{"formula": "LaAg₂Ga₂", "sg": "I4/mmm", "xc": "DFT (r2SCAN)", "La 5d projected DOS at the Fermi level (states/eV per La atom)": 0.94, "La 4f projected DOS at the Fermi level (states/eV per La atom)": 0.083, "Ag 4d projected DOS at the Fermi level (states/eV per Ag atom)": 0.069, "Ga 4s projected DOS at the Fermi level (states/eV per Ga atom)": 0.050, "Ga 4p projected DOS at the Fermi level (states/eV per Ga atom)": 0.47}
{"formula": "YMgZr₂Ir₄", "sg": "R3̄m", "xc": "DFT (r2SCAN)", "imaginary part of the dielectric constant due to interband transitions at 3 eV": 13, "imaginary part of the dielectric constant due to interband transitions at 5 eV": 15}
{"formula": "GdMgZn2", "sg": "Fm-3m", "xc": "DFT (r2SCAN)", "net magnetic moment μ [Bohr magnetons per atom]": 0.00}
{"formula": "Li₂VPN₄", "sg": "I4̄", "xc": "DFT (r2SCAN)", "computed energy band gap [eV]": 1.93}
{"formula": "Ca₅LaS₆", "sg": "C2/m", "xc": "DFT (r2SCAN)", "reflectivity at 450 nm [%]": 13, "reflectivity at 550 nm [%]": 10, "reflectivity at 633 nm [%]": 7, "reflectivity at 650 nm [%]": 7}
{"formula": "BaAl₂Sn₂", "sg": "P4/nmm", "xc": "DFT (r2SCAN)", "resistivity–mean free path product along the worst axis [×10⁻¹⁶ Ω m²]": 105}
{"formula": "LiScAgIn", "sg": "F4̄3m", "xc": "DFT (r2SCAN)", "imaginary part of the dielectric constant due to interband transitions at 0.5 eV": 0.51, "imaginary part of the dielectric constant due to interband transitions at 0.75 eV": 20, "imaginary part of the dielectric constant due to interband transitions at 1 eV": 22, "imaginary part of the dielectric constant due to interband transitions at 1.25 eV": 19, "imaginary part of the dielectric constant due to interband transitions at 1.5 eV": 22, "imaginary part of the dielectric constant due to interband transitions at 2 eV": 19}
{"formula": "BaCa₂Zn", "sg": "P4/mmm", "xc": "DFT (r2SCAN)", "unscreened plasma energy of the conduction electrons [eV]": 2.97, "minimum Drude plasma frequency over polarization directions [eV]": 1.34, "lowest plasmon frequency [eV]": 8.31, "plasmonic quality factor −ε_1/ε_2 at 633 nm": 0.55, "solar energy absorption of an opaque layer [%]": 37, "fraction of daylight transmitted by a 10-nm-thick film [%]": 43}
{"formula": "Mg₆ZnFeO₈", "sg": "Cmmm", "xc": "r2SCAN+U", "electron effective mass m_e* along the c direction [m₀]": 0.35, "electron effective mass m_e* along the b direction [m₀]": 0.35, "effective mass of electrons along the crystallographic a axis [m₀]": 0.36}
{"formula": "NaNi(CO₃)₂", "sg": "R3̄", "xc": "r2SCAN+U", "net magnetic moment μ [Bohr magnetons per atom]": 0.10}
{"formula": "Ba₃Pd₃Au", "sg": "C2/m", "xc": "DFT (r2SCAN)", "⟨q_Bader⟩(Ba) [e]": 1.22, "⟨q_Bader⟩(Pd) [e]": -0.95, "⟨q_Bader⟩(Au) [e]": -0.82}
{"formula": "AlTiW₂O₈", "sg": "P1̄", "xc": "r2SCAN+U shifted to the HSE06 gap", "RI (long-wavelength limit)": 2.52, "ε_∞": 6.34, "refractive index at 589 nm": 2.40, "Δn (long-wavelength limit)": 0.141, "birefringence Δn at 589 nm": 0.289, "direct-transition absorption onset at α = 1 × 10⁴ cm⁻¹ [eV]": 1.39}
{"formula": "La₂TaN₃", "sg": "C2/c", "xc": "DFT (r2SCAN)", "⟨V_Bader⟩(La) [Å^3]": 20.2, "⟨V_Bader⟩(Ta) [Å^3]": 13.8, "⟨V_Bader⟩(N) [Å^3]": 15.1}
{"formula": "Fe₂₅Si₉", "sg": "P3̄", "xc": "DFT (r2SCAN)", "shortest Fe–Si bond length [Å]": 2.30, "NN Fe–Fe separation [Å]": 2.42}
{"formula": "V₃SiB₄", "sg": "Pmmm", "xc": "DFT (r2SCAN)", "per-atom electron population of the occupied V(3d) states": 4.0, "mean energy of the filled vanadium 3d states measured from the Fermi level [eV]": -2.65, "per-atom electron population of the occupied Si(3p) states": 2.7, "mean energy of the filled silicon 3p states measured from the Fermi level [eV]": -5.06, "per-atom electron population of the occupied B(2p) states": 2.6, "mean energy of the filled boron 2p states measured from the Fermi level [eV]": -5.74}
{"formula": "PtSO₄ (platinum(II) sulfate)", "sg": "I222", "xc": "r2SCAN+rVV10 shifted to the HSE06 gap", "RI (long-wavelength limit)": 1.89, "ε_∞": 3.59, "refractive index at 589 nm": 1.93, "Δn (long-wavelength limit)": 0.319, "birefringence Δn at 589 nm": 0.363, "V_d": 30}